First-principles data

Task: estimate the r²SCAN result for CsMo3As3 [P63/m].
Answer: density 5.72 g/cm^3, decomposition energy (negative if stable) 117 meV/atom, cohesive energy 4.02 eV/atom and DOS(EF) 0.70 per eV per atom

Task: estimate the HSE06 result for LaAc3O3(O2)3 [P-1].
Answer: average volume per atom 16 Å³/atom

Task: estimate the HSE06, as a correction to r2SCAN+rVV10 result for the (100) face of Ge2SiO6 [C2/m] (against: GaAs).
Answer: ionisation energy calculated with HSE06 9.73 eV and E_vac − EC (HSE06) 4.36 eV

Q: What does r²SCAN give for Zn2As2O7 [C2/c]?
A: The compression modulus is 90 GPa.

Q: What does r2SCAN+U give for Ni5MnO6 [C2/m]?
A: The average volume per atom is 9 Å³/atom.

Q: What does PBEsol give for Hf7SnB12Sb [P3m1]?
A: The formation energy is -0.9 eV/atom.

Task: estimate the r2SCAN+rVV10 result for CsAuTlIn3 [Cmcm].
Answer: total magnetic moment per atom 0.0 μB per atom

Q: What does r2SCAN+rVV10 give for AlZr3Ge2Te3 [Pmmn]?
A: The compression modulus is 95 GPa.

Q: What does r²SCAN give for the (10-12) face of BaPtGa [P-6m2]?
A: The surface energy is 0.7 J/m2.

Q: What does r2SCAN+rVV10 give for Ba7Hf8S23 [Pc]?
A: The density is 5.57 g/cm^3, the decomposition energy (negative if stable) is 46 meV/atom, the cohesive energy is 5.77 eV/atom and the DOS(EF) is 0.16 per eV per atom.

Task: estimate the r²SCAN result for InWO3 [Fd-3m].
Answer: average volume per atom 14 Å³/atom

Experimentally, HgIn2Se4 (defect chalcopyrite, I-4) has a density of 6.3 g/cm³.
Q: What does r2SCAN+rVV10 give for HgIn2Se4 [Fd-3m]?
A: The density is 6.67 g/cm^3, the decomposition energy (negative if stable) is 6 meV/atom and the cohesive energy is 2.98 eV/atom.

Q: What does the study of doping limits (r2SCAN+rVV10, against HSE06's band edges) give for BaBi2O6 [P-31m]?
A: The p-type pinning energy relative to the VBM is 1.25 eV and the n-type doping limit below the CBM is -1.03 eV.

Task: estimate the r²SCAN result for the (100) face of BaTaO3 [Pm-3m] (remark: on (100), next to Ba).
Answer: DFT-r2SCAN reaction barrier for H2 dissociation from the adsorbed molecular precursor 0.02 eV and r2SCAN transition-state energy for H2 dissociation -0.21 eV

Task: estimate the r²SCAN result for V9CoAl2 [P-3c1].
Answer: compression modulus 181 GPa

Task: estimate the r2SCAN+rVV10 result for Cd2TeS [P3m1].
Answer: formation energy -0.6 eV/atom